r2SCAN gives Mn3Al5 (space group #139) a formation energy from the elements of -0.28 eV atom⁻¹.
r2SCAN predicts that ScHf3N4 (space group Pm-3m) has a formation energy from the elements of -2.03 eV atom⁻¹.
r2SCAN gives Sc2W3O12 (space group P213) a formation energy from the elements of -2.79 eV atom⁻¹. In the lab, Sc2W3O12 (Pbcn) shows a formation enthalpy of -2.839 eV/atom.
r2SCAN predicts that GaSnNbO6 (space group #82) has a formation energy from the elements of -2.29 eV atom⁻¹.
r2SCAN predicts that Ac2Te3S2 (space group Cmmm) has a formation energy from the elements of -1.69 eV atom⁻¹.
r2SCAN+rVV10 predicts that Zr2InN (space group #194) has a formation energy from the elements of -1.27 eV atom⁻¹.
r2SCAN+U gives BaLaNiNbO6 (space group #11) a formation energy from the elements of -2.98 eV atom⁻¹.
r2SCAN gives Ti4GeN2 (space group #63) a formation energy from the elements of -1.41 eV atom⁻¹.
r2SCAN+rVV10 gives DyInI3Cl (space group #14) a formation energy from the elements of -1.46 eV atom⁻¹.
r2SCAN gives CoNi2 (space group #164) a formation energy from the elements of 0.00 eV atom⁻¹.
r2SCAN predicts that Ag2Zn3ThTe2O12 (space group #142) has a formation energy from the elements of -1.57 eV atom⁻¹.
PBEsol gives CaMg2Hg6 (space group #164) a formation energy from the elements of -0.31 eV atom⁻¹.
r2SCAN predicts that ScC (space group P-62m) has a formation energy from the elements of -0.59 eV atom⁻¹.
r2SCAN predicts that NdCrMnB6 (space group #44) has a formation energy from the elements of -0.52 eV atom⁻¹.
r2SCAN+rVV10 predicts that InAs (space group #136) has a formation energy from the elements of -0.28 eV atom⁻¹. Measurements on InAs (F-43m) find a formation enthalpy of -58.6 kJ/mol (298 K).
r2SCAN+D4 predicts that IO2F (space group #29) has a formation energy from the elements of -0.71 eV atom⁻¹.